Within r2SCAN meta-GGA, neutral hydrogen in an interstitial position (H(i)) in α-UO3 (space group P-3m1, No. 164) (36-atom cell, O-rich) (remark: doubtful: it includes the strain energy of another functional's geometry) is found to have a formation enthalpy of -0.41 eV.
Within r2SCAN meta-GGA, the (100) surface of Cu2FeSnS4 (space group I-42m) (8.1 Å film) (remark: not the ground state) is found to have a surface formation energy of 0.83 J/m2.
Within r2SCAN meta-GGA, a silicon dopant on an oxygen site (SiO) (next to 2 Sn) in pyrochlore La2Sn2O7 (1 in 28) is found to have a ΔE_sub of 9.48 eV.
Within DFT (PBEsol), the (110) surface of Bi2Pd (space group Fm-3m) (9.5 Å film) is found to have a surface formation energy of 0.67 J/m2.
Within r2SCAN+SOC, a germanium dopant on a silicon site (GeSi) (8-fold site) in Nb5Si4 (space group P63/mcm, No. 193) (1 in 16) is found to have a DOS near EF (about ±0.4 eV) of 0.508 states/eV per atom.
a (001)-oriented CrAl12 surface (space group Im-3, No. 204) (7.5 Å film) was studied in r2SCAN meta-GGA, where its electron work function equals 4.06 eV.
Within r2SCAN meta-GGA, an antimony dopant on a tellurium site (SbTe) (site 1 of 3) in a sheet of W2SeTe3 (1 in 18) is found to have a unit-cell edge length a of 3.492 Å, a lattice parameter b of 6.051 Å, a z_max − z_min of the atomic positions of 3.764 Å, a ⟨d⟩ from the doped site to its 3 NNs of 2.774 Å and a relative change in area per atom of -0.148 %.
NbPt2Al5 (space group Fmmm) was studied in BLYP, where its DOS near EF (about ±0.4 eV) equals 0.438 states/eV per atom.
Within BEEF-vdW, a (10-10)-oriented MnAl6Si2 surface (space group P-62m, No. 189) (11.8 Å film) (remark: doubtful) is found to have a DOS near EF (about ±0.2 eV) of 0.456 states/eV per atom.
A lead dopant on an arsenic site (PbAs) in a sheet of SnAsTe3 (1 in 7) was studied in DFT-LDA (remark: doubtful: the cells may differ in a second way, such as a distortion that only some of them made, so their differences needn't come from the stated change), where its DOS near EF (about ±0.4 eV) equals 0.443 states/eV per atom.
A sulfur dopant on a tellurium site (STe) in LaAgSeTe (space group P21/c, No. 14) (1 in 8) was studied in HSE06 hybrid DFT (remark: doubtful: it includes the strain energy of another functional's geometry), where its ΔE_sub equals -0.16 eV.
NbCoSi (space group F-43m, No. 216) was studied in r2SCAN meta-GGA, where its me* equals 0.23 m0.
Sr2AuIn7 (space group P4mm) was studied in DFT (PBEsol), where its DOS near EF (about ±0.4 eV) equals 0.308 states/eV per atom.
Within r2SCAN+D4, the (100) surface of CaMg2Zn9 (space group C2/m) (4.2 Å film) (remark: doubtful) is found to have a DOS near EF (about ±0.2 eV) of 0.451 states/eV per atom.
Sc6Se2S3 (space group C2/m) was studied in SCAN+rVV10, where its DOS near EF (about ±0.4 eV) equals 0.514 states/eV per atom.
Within DFT (PBEsol), In3GaSb3As (space group Pm, No. 6) is found to have an E_form of -0.03 eV atom⁻¹.